{"formula": "amorphous In-Ga-Zn oxide (In:Ga:Zn = 4:1:1)", "case": "O atom (bonded to 2 In and 2 Zn; to 2 In, 1 Ga and 1 Zn without the defect; 2.80 Å from the defect) at an O vacancy with one H 3.6 Å away (charge -1; as H on metal; the missing O was bonded to 2 In, 1 Ga and 1 Zn; the metals nearest to the vacant site are Zn at 1.8 Å, In at 1.8 Å, Zn at 2.5 Å, In at 2.7 Å and In at 3.5 Å)", "xc": "HSE06 on r2SCAN geometries", "remark": "such values missed their lab check; a learned potential made the glass; it may ionize in a larger cell; metals trap two of the electrons, and in HSE06 such forms are almost never as stable as charge +1", "C_Q (e²qQ/h) of ¹⁷O [MHz]": 3.03}
{"formula": "F-covered AlN(0001) (3 F per 4 topmost Al)", "case": "surface Al atom (bonded to 3 N, and to N of the adsorbate; 1.6 Å below the adsorbate-free surface's top heavy atom) beside intact adsorbed SiMe3(NMe2), surface concentration Γ = 1.00 nm⁻²", "xc": "HSE06 ΔSCF on r2SCAN+rVV10 geometries", "remark": "its lab check passed, but had no case like this; the slab has an unscreened polarization field; the slab's own field lowers the top's lines by roughly 0.55 eV against the substrate's; a bond of the surface opens", "Al 2p3/2 chemical shift referenced to the substrate's own Al 2p3/2 line [eV]": 0.39}
{"formula": "initially clean Ir(100) after adsorption of 20.4 O atoms per nm²", "case": "1.18 nm² surface cell", "xc": "r2SCAN+rVV10", "remark": "a rebuilt layer, which a real surface needn't reach; from a provisional projection; r2SCAN+rVV10's magnetism here may be an artefact; this coverage is unstable against its neighbours, or a lower structure was missed", "ICOHP_avg before modification (unbroken backbonds to Ir neighbors, lifted surface Ir coordinated to 6 added O) [eV]": -1.69, "mean ICOHP of the surviving back bonds to iridium after modification, for a lifted surface iridium atom bonded to 6 of the added oxygen atoms [eV]": -0.59}
{"formula": "ordered Hf₀.₅Zr₀.₅O₂", "sg": "Pc, #7", "case": "strontium–silicon defect pair (Sr_Hf–Si_Hf), polar orthorhombic phase, Hf and Zr in alternate (001) planes, charge -1, spin 1/2, about C1 symmetry, nucleus: Zr with 7 O at 2.05 to 2.27 Å, 2.27 Å from the atom with the most spin", "xc": "DD-PBE0 on HSE06 geometries", "remark": "this charge is never the stable one; the isotropic part is numerically unsure by about 3 MHz; the isotropic part lacks core polarization", "isotropic component of the ⁹¹Zr hyperfine tensor [MHz]": 9.81}